Compound  System  Method  Remark  Result
gaseous AlH3(NCMe)  name: (acetonitrile)trihydridoaluminium  binary-encounter-Bethe (BEB) theory on Hartree-Fock orbitals with an ωB97M-V threshold  this method missed its lab check  peak electron-impact TICS 10.5 Å²
CH₃CH₂I* → C₂H₅* + I* step on the (0001) facet of Ru precovered with 0.6 p-cymene per nm²  1.59 nm² cell, cymene: p-cymene  r2SCAN+rVV10//rev-vdW-DF2  the same calculation in rev-vdW-DF2 missed its lab check on clean surfaces' barriers; the clean surface's cell may differ in width  E_TS(covered) − E_TS(clean), both relative to the gas phase 0.40 eV